First-principles data

HSE predicts that NdLaO2Te (I4mm, #107) (elements: La and Nd) has a lowest E_f(La_Nd + Nd_La) of 0.00 eV.

perturbation theory (r2SCAN) predicts that SbAs (Pnma) (temperature: 300, bands: hse06, carriers: electrons, doping: 19) has a high-frequency dielectric constant ε∞ used in the AMSET calculation of 16.9.

r2SCAN+rVV10 predicts that ordered Ta1.5Nb0.5N3 (P63/mcm, #193) has a calculated Eg of 0.00 eV.

r2SCAN+rVV10 predicts that a (0 0 1) slab of Sr14Ge11N6 (Pmmn, #59) (alternative termination) has an E_surf of 0.80 J m⁻².

Boltzmann equation in PET-MAD, on a structure that the potential relaxed and DFT didn't gives sinoite (Si2ON2) (temperature: 300) an average κL at room temperature (MLIP, BTE) of 77.01 W m⁻¹ K⁻¹, a lattice thermal conductivity along the most conductive direction at room temperature from the Boltzmann transport equation with a machine-learned potential of 80.92 W m⁻¹ K⁻¹, a min. principal κL (300 K, BTE, MLIP) of 69.61 W m⁻¹ K⁻¹, a ratio of largest to smallest principal lattice thermal conductivity at room temperature from the phonon Boltzmann equation with a machine-learnt potential of 1.16, an isotopically pure mean κL at room temperature (MLIP, BTE) of 78.17 W m⁻¹ K⁻¹ and a mode-averaged relative phonon linewidth ⟨Γ/ω⟩ (MLFF + BTE, 300 K) of 0.38 %.

r²SCAN predicts that MgSnP2 (magnesium tin phosphide) (P-4m2, #115) has a theoretical density of 3.42 g/cm^3, an energy above the convex hull of competing phases of 19 meV per atom and an energy of cohesion of 3.33 eV atom⁻¹.

r²SCAN gives Ca2Al3O6 (calcium aluminum oxide) (I-43m, #217) a magnetization M of 0.00 μ_B/atom.

r2SCAN+rVV10 predicts that B-Nb2O5 (C2/c) has a theoretical density of 5.30 g/cm^3, an energy above the convex hull of competing phases of -96 meV per atom and an energy of cohesion of 6.88 eV atom⁻¹. Experimentally, it has a density of 5.29 g/cm³ (B, X-ray). Experimentally, Nb2O5 (phase not stated) has a cohesive energy of 6.85 eV per atom (atomization enthalpy at 298 K, from measured heats, thermochemical cycle).

r²SCAN gives PrScPt4 (F-43m) a maximum zone-center phonon frequency without the nonanalytic correction of 228 1/cm and a minimum optical vibrational frequency of -20 1/cm.

r²SCAN gives the (104) surface of GaSi4As (P212121) an E_surf of 1.14 J m⁻².

r2SCAN+rVV10 predicts that GaHg2Te3Br (P21, #4) has a theoretical density of 6.68 g/cm^3 and an energy of cohesion of 2.27 eV atom⁻¹.

r²SCAN predicts that the (010) surface of ScTi4N5 (Immm) has a work function of 2.61 eV.

r²SCAN gives a (1 1 2) slab of Mg5PdSi (magnesium palladium silicide) (P4/mmm, #123) a work function of 3.99 eV.

r2SCAN+rVV10 gives SbAsO4 (P21/m) a formation enthalpy of -1.41 eV atom⁻¹.

r²SCAN predicts that a (2 1 1) slab of BeAlCrSe4 (beryllium aluminum chromium selenide) (Imma, #74) (remark: may be polar) has an E_surf of 0.64 J m⁻².

HSE predicts that KCaH3 (potassium calcium hydride) (Pnma, #62) has a formation enthalpy of -0.42 eV atom⁻¹.

r2SCAN+rVV10 predicts that intermetallic KAu8Ga14 (I4/mmm, #139) has a current spin polarization (I_maj − I_min)/(I_maj + I_min) of 0.00 %, a r.m.s. velocity on the Fermi surface of 8.34 10⁵ m/s, a lowest Drude plasma frequency in any crystal direction of 3.50 eV, a ρλ product of 14.6 10⁻¹⁶ Ω m², a ρλ along the best axis of 11.3 10⁻¹⁶ Ω m² and a resistivity–mean free path product along the least favorable axis of 35.2 10⁻¹⁶ Ω m².

HSE gives Ga3LiN3H (P3m1, #156) a calculated direct gap Eg^dir of 3.40 eV, a theoretical density of 4.94 g/cm^3 and an energy above the convex hull of competing phases of 43 meV per atom.

r²SCAN predicts that CsK2Fe8Te8 (Cm) has a largest local moment of 3.14 μB, a μ_0M_s of 0.00 T, an absolute spin polarisation at the Fermi level of 0.00 % and a FM stabilisation energy against the most favourable competing order of -103 meV per magnetic atom.

r2SCANh predicts that Li2CaSn2Te4 (lithium calcium tin telluride) (R3m, #160) (remark: without LO-TO splitting) has a highest Γ-point phonon frequency of 314 1/cm.

HSE gives Be2SeS (I-42d) a calculated Eg of 3.67 eV.

r2SCAN+rVV10 gives α-Bi2O5Se (Aem2, #39) a calculated Eg of 3.32 eV.

harmonic phonons in HSE06 (as a correction to r2SCAN's) predicts that Be3Hf2O7 (P-421m) has a minimum Γ-point optical mode frequency with the HSE06 hybrid functional (imaginary modes negative) of 65 1/cm, a HSE06 hybrid-functional frequency of the top Gamma-point mode excluding the LO shift of 1003 1/cm, a HSE06 frequency of the lowest cell-doubling zone-boundary mode (imaginary modes shown as negative) of -34 1/cm, a largest imaginary phonon frequency (HSE06, given as negative, 0 if none) of -34 1/cm and an upper limit of the HSE06 phonon spectrum of 1098 1/cm.

G0W0 with spin-orbit coupling predicts that Zr2TiO6 (zirconium titanium oxide) (Pbcn, #60) has a calculated Eg of 5.33 eV.